With DFT-r2SCAN, we obtain for AgPd(SO$_4$)$_2$ (P-1) a hole effective mass at 26° from [01−1] of 1.6 mₑ, a hole effective mass at 5° from [111] of 3.1 mₑ and a hole effective mass at 24 degrees from the direction perpendicular to the bc plane of 5.0 mₑ.

With r2SCAN+U, we obtain for CaV4O6 (P21/m) an average Bader volume of Ca of 10.8 Å3, an average Bader volume of V of 8.6 Å3 and an average Bader volume of O of 11.7 Å3.

With r2SCAN+U, we obtain for TlBa$_2$FeO$_5$ (Cmc2$_1$) a distance between the nearest iron and oxygen atoms of 1.84 Å, a distance between the nearest thallium and oxygen atoms of 2.17 Å and a distance between the nearest barium and oxygen atoms of 2.66 Å.

Calculations on NdTmH$_2$Br$_4$ (P-6m2) with r2SCAN+rVV10 yield a m*$_{DOS}$ (electrons) of 6.7 mₑ, a conduction-band effective DOS at 300 K of 4.3e+20 cm⁻³, a ΔE to next CB of 0.00 eV, a valence-band hole effective mass of 2.9 mₑ, a hole DOS mass m$_{dh}$ of 3.8 mₑ and a N$_v$ at 300 K of 1.9e+20 cm⁻³.